| formula | symmetry | theory | result |
|---|---|---|---|
| berdesinskiite (TiV2O5) | - | r²SCAN | maximum on-site magnetic moment 1.38 Bohr magnetons; saturation magnetic polarisation Js 0.00 T; energy gain of the FM state over the most stable alternative spin configuration -1 meV per magnetic atom |
| Co5F14 | P-1 | r2SCAN+U | maximum on-site magnetic moment 3.09 Bohr magnetons; saturation magnetic polarisation Js 0.15 T; energy gain of the FM state over the most stable alternative spin configuration -83 meV per magnetic atom |
| CsFeF4 | P4/mmm | PBE | maximum on-site magnetic moment 3.79 Bohr magnetons; saturation magnetic polarisation Js 0.00 T; energy gain of the FM state over the most stable alternative spin configuration -194 meV per magnetic atom |
| MnCoNiSb | F-43m | PBE | maximum on-site magnetic moment 3.42 Bohr magnetons; saturation magnetic polarisation Js 0.97 T; abs((N_↑ − N_↓)/(N_↑ + N_↓)) at EF 48 %; energy gain of the FM state over the most stable alternative spin configuration 18 meV per magnetic atom |